Relaxed structures from a DFT study of the step WCl4* → WCl3* + Cl* (earlier: WCl5 dissociates at its bond to Cl) on bare Ru(0001)

They can include metastable forms, forms that only their symmetry keeps from distorting, and reference structures, such as a clean host or a free molecule. Many lattices were held, and may come from another functional. Learned potentials proposed many of the starting structures, and made any amorphous part.

A slab (5 Cl, 64 Ru and 1 W atoms), relaxed in r2SCAN+rVV10 with the first 32 atoms held:
70
Lattice="10.788 0 0 -5.394 9.3427 0 0 0 20" pbc="T T F"
Ru 0 1.557 4.75
Ru 2.697 1.557 4.75
Ru 5.394 1.557 4.75
Ru 8.091 1.557 4.75
Ru -1.348 3.893 4.75
Ru 1.349 3.893 4.75
Ru 4.046 3.893 4.75
Ru 6.743 3.893 4.75
Ru -2.697 6.229 4.75
Ru 0 6.229 4.75
Ru 2.697 6.229 4.75
Ru 5.394 6.229 4.75
Ru -4.045 8.564 4.75
Ru -1.348 8.564 4.75
Ru 1.349 8.564 4.75
Ru 4.046 8.564 4.75
Ru 1.349 0.779 6.876
Ru 4.045 0.779 6.876
Ru 6.743 0.779 6.876
Ru 9.44 0.779 6.876
Ru 0 3.114 6.876
Ru 2.697 3.114 6.876
Ru 5.394 3.114 6.876
Ru 8.091 3.114 6.876
Ru -1.348 5.45 6.876
Ru 1.349 5.45 6.876
Ru 4.046 5.45 6.876
Ru 6.743 5.45 6.876
Ru -2.697 7.786 6.876
Ru 0 7.786 6.876
Ru 2.697 7.786 6.876
Ru 5.394 7.786 6.876
Ru 0 1.538 9.013
Ru 8.098 1.537 9.016
Ru 2.704 1.568 9.023
Ru 5.393 1.565 9.014
Ru -1.35 3.88 8.991
Ru 1.365 3.883 8.994
Ru 4.048 3.884 9.007
Ru 6.751 3.883 9.004
Ru -2.707 6.224 9.009
Ru 0.012 6.24 8.999
Ru 2.716 6.236 9.011
Ru 5.39 6.222 9.02
Ru -4.017 8.571 8.962
Ru -1.338 8.555 8.977
Ru 1.346 8.566 8.959
Ru 4.045 8.556 8.994
Ru 6.756 0.796 11.032
Ru 0.005 3.134 11.038
Ru 2.721 3.104 11.041
Ru 5.416 3.114 11.041
Ru 8.058 3.086 11.04
Ru -1.349 5.413 11.036
Ru 1.33 5.441 11.045
Ru 1.321 0.789 11.066
Ru 4.044 0.775 11.064
Ru 9.437 0.801 11.112
Ru 4.058 5.412 11.149
Ru 6.756 5.415 11.05
Ru 5.528 7.725 11.08
Ru -2.703 7.772 11.062
Ru 0.01 7.812 11.063
Ru 2.602 7.769 11.126
Cl -0.012 4.661 12.99
W 4.009 7.772 12.985
Cl -1.353 8.563 12.991
Cl -0.057 0.61 13.207
Cl 3.961 5.533 13.641
Cl 3.042 8.613 14.914

A slab (5 Cl, 64 Ru and 1 W atoms), relaxed in rev-vdW-DF2 with the first 32 atoms held:
70
Lattice="10.788 0 0 -5.394 9.3427 0 0 0 20" pbc="T T F"
Ru 0 1.557 4.75
Ru 2.697 1.557 4.75
Ru 5.394 1.557 4.75
Ru 8.091 1.557 4.75
Ru -1.348 3.893 4.75
Ru 1.349 3.893 4.75
Ru 4.046 3.893 4.75
Ru 6.743 3.893 4.75
Ru -2.697 6.229 4.75
Ru 0 6.229 4.75
Ru 2.697 6.229 4.75
Ru 5.394 6.229 4.75
Ru -4.045 8.564 4.75
Ru -1.348 8.564 4.75
Ru 1.349 8.564 4.75
Ru 4.046 8.564 4.75
Ru 1.349 0.779 6.876
Ru 4.045 0.779 6.876
Ru 6.743 0.779 6.876
Ru 9.44 0.779 6.876
Ru 0 3.114 6.876
Ru 2.697 3.114 6.876
Ru 5.394 3.114 6.876
Ru 8.091 3.114 6.876
Ru -1.348 5.45 6.876
Ru 1.349 5.45 6.876
Ru 4.046 5.45 6.876
Ru 6.743 5.45 6.876
Ru -2.697 7.786 6.876
Ru 0 7.786 6.876
Ru 2.697 7.786 6.876
Ru 5.394 7.786 6.876
Ru 0 1.538 9.019
Ru 8.097 1.539 9.02
Ru 2.703 1.569 9.028
Ru 5.393 1.564 9.019
Ru -1.35 3.881 8.998
Ru 1.364 3.884 9
Ru 4.047 3.884 9.012
Ru 6.752 3.884 9.009
Ru -2.707 6.224 9.013
Ru 0.012 6.24 9.006
Ru 2.714 6.235 9.017
Ru 5.39 6.222 9.022
Ru -4.019 8.571 8.969
Ru -1.338 8.555 8.983
Ru 1.345 8.565 8.967
Ru 4.045 8.557 9.002
Ru 6.757 0.797 11.047
Ru 1.323 0.79 11.082
Ru 4.043 0.779 11.08
Ru 9.432 0.8 11.128
Ru 0.006 3.132 11.054
Ru 2.722 3.104 11.058
Ru 5.415 3.115 11.056
Ru 8.059 3.087 11.058
Ru -1.354 5.416 11.052
Ru 1.334 5.442 11.061
Ru 6.757 5.417 11.064
Ru 5.524 7.727 11.09
Ru -2.703 7.771 11.077
Ru 0.012 7.81 11.08
Ru 2.603 7.77 11.137
Ru 4.057 5.416 11.161
Cl -0.013 4.665 12.999
W 4.017 7.785 13.01
Cl -1.356 8.565 13.001
Cl -0.045 0.631 13.213
Cl 3.952 5.534 13.649
Cl 3.066 8.644 14.948

A slab (5 Cl, 64 Ru and 1 W atoms), relaxed in PBEsol with the first 32 atoms held:
70
Lattice="10.788 0 0 -5.394 9.3427 0 0 0 20" pbc="T T F"
Ru 0 1.557 4.75
Ru 2.697 1.557 4.75
Ru 5.394 1.557 4.75
Ru 8.091 1.557 4.75
Ru -1.348 3.893 4.75
Ru 1.349 3.893 4.75
Ru 4.046 3.893 4.75
Ru 6.743 3.893 4.75
Ru -2.697 6.229 4.75
Ru 0 6.229 4.75
Ru 2.697 6.229 4.75
Ru 5.394 6.229 4.75
Ru -4.045 8.564 4.75
Ru -1.348 8.564 4.75
Ru 1.349 8.564 4.75
Ru 4.046 8.564 4.75
Ru 1.349 0.779 6.876
Ru 4.045 0.779 6.876
Ru 6.743 0.779 6.876
Ru 9.44 0.779 6.876
Ru 0 3.114 6.876
Ru 2.697 3.114 6.876
Ru 5.394 3.114 6.876
Ru 8.091 3.114 6.876
Ru -1.348 5.45 6.876
Ru 1.349 5.45 6.876
Ru 4.046 5.45 6.876
Ru 6.743 5.45 6.876
Ru -2.697 7.786 6.876
Ru 0 7.786 6.876
Ru 2.697 7.786 6.876
Ru 5.394 7.786 6.876
Ru -4.015 8.573 8.943
Ru 1.345 8.566 8.943
Ru -0.001 1.537 8.992
Ru 8.097 1.538 8.994
Ru 2.703 1.57 9
Ru 5.393 1.565 8.993
Ru -1.35 3.879 8.973
Ru 1.366 3.881 8.976
Ru 4.048 3.886 8.989
Ru 6.752 3.883 8.983
Ru -2.706 6.224 8.987
Ru 0.011 6.24 8.979
Ru 2.715 6.236 8.993
Ru 5.39 6.219 8.995
Ru -1.337 8.555 8.956
Ru 4.045 8.555 8.98
Ru 1.318 0.79 11.036
Ru 4.041 0.778 11.028
Ru 6.755 0.799 10.998
Ru 0.006 3.136 11.008
Ru 2.725 3.104 11.009
Ru 5.418 3.117 11.006
Ru 8.055 3.086 11.006
Ru -1.349 5.412 11.003
Ru 1.328 5.439 11.013
Ru 6.756 5.414 11.014
Ru 5.537 7.724 11.037
Ru -2.699 7.775 11.027
Ru 0.011 7.813 11.032
Ru 9.431 0.796 11.08
Ru 4.058 5.419 11.115
Ru 2.597 7.769 11.084
Cl -0.015 4.663 12.902
W 4.035 7.792 12.935
Cl -1.353 8.572 12.899
Cl -0.053 0.619 13.112
Cl 3.97 5.55 13.556
Cl 3.198 8.595 14.93
